Computed values

Task: estimate the PBE+D4 result for a (110) film of GaN (about 11 Å thick, with Al for the outermost Ga).
Answer: calculated Eg^dir 1.877 eV